{"formula": "near-interfacial V_O in an amorphous HfO2/InGa3Zn2O8 bilayer, both layers amorphous", "case": "layer: amorphous InGa3Zn2O8, distance from interface 1: 1.4 Å, bonded atoms: 2 Ga + 1 Hf", "xc": "TASK", "remark": "one site in one model; one charge is only metastable; includes a wider rearrangement of the stack; not converged with the cell's size; a lower structure may be missing; the same calculation in HSE06 missed its lab check", "transition level above valence band of amorphous InGa3Zn2O8 (+2/+1) [eV]": 3.71}
{"formula": "hydrogen interstitial close to the amorphous Al2O3/amorphous InGa3Zn2O8 interface", "case": "1.9 Å from interface 1 in a-Al2O3, bonded to 1 O for q = +1 and to 1 Ga for q = -1", "xc": "TASK", "remark": "one site in one model; one charge is only metastable; its depth differs with its charge; the same calculation in HSE06 missed its lab check", "transition level above valence band of amorphous InGa3Zn2O8 (+1/-1) [eV]": 2.75}